According to r²SCAN+U, Y3VO6 in Cmc21 has a vibrational free energy (50 K) of 61 meV/atom, a vibrational free energy (100 K) of 59 meV/atom, a vibrational free energy (200 K) of 51 meV/atom, a vibrational free energy (298 K) of 34 meV/atom, a vibrational free energy (600 K) of -55 meV/atom and a vibrational free energy (1000 K) of -228 meV/atom.
According to r²SCAN, tetragonal Cu2MgSe4Sn in P-42m has a vibrational free energy (50 K) of 27 meV/atom, a vibrational free energy (100 K) of 22 meV/atom, a vibrational free energy (200 K) of -1 meV/atom, a vibrational free energy (298 K) of -35 meV/atom, a vibrational free energy (600 K) of -182 meV/atom and a vibrational free energy (1000 K) of -437 meV/atom.